compound & case & functional & remark & ΔE_rxn for the ligand-uptake step [eV] \\
\hline
HfF4(100) with one added HfF4 unit & reaction HfH2* + F* + H2(g) → HfH3* + HF(g) at the added Hf atom (originally bonded to 6 F), 1.52 nm² cell & RPBE//r²SCAN+rVV10 & not checked against measurements & 1.71 \\
amorphous GaF3 & reaction Ga* + NH3(g) → Ga(NH3)* at a top Ga atom (originally bonded to 5 F), 1.39 nm² cell & ωB97M-V//r²SCAN+rVV10 & not checked against measurements; one site of one small amorphous model & -1.59 \\
F-covered monoclinic ZrO₂(1̄11), 18.0 F atoms/nm² & reaction Zr(SCH3)2* + F* + CH3SH(g) → Zr(SCH3)3* + HF(g) at a top Zr atom (originally bonded to 6 F; already out on the surface, 6.4 Å from its lattice site), 1.33 nm² cell of a rebuilt version of the surface & HSE06-D3(BJ)//r²SCAN+rVV10 & not checked against measurements; a state may be metastable; includes a rearrangement of the surface; the surface has many rebuilt forms, and lower ones may exist; the surface is metastable, as it has a lower form & 0.65 \\
ZrF₄ (amorphous) & reaction ZrBr3* + F* + SiBr4(g) → ZrBr4* + SiFBr3(g) at a top Zr atom (originally bonded to 6 F), in-plane supercell area: 1.39 nm2 & r²SCAN+rVV10 & not checked against measurements; a state may be metastable; one site of one small amorphous model & 0.18 \\
α-AlF₃(011̄2), six-coordinated site & reaction Al(acac)2* + F* + Sn(acac)2(g) → Al(acac)3* + SnF(acac)(g) at a top Al atom (originally bonded to 6 F), in-plane supercell area: 1.92 nm2 & HSE06-D3(BJ)//r²SCAN+rVV10 & not checked against measurements; a state may be metastable; crowded by its periodic images & 0.45 \\